r2SCAN predicts that orthorhombic intermetallic Ti$_3$Ta$_2$Nb$_7$ (Immm) has a mean Bader charge on titanium atoms of 0.91 e, a mean Bader charge on tantalum atoms of -0.58 e and a mean Bader charge on niobium atoms of -0.22 e.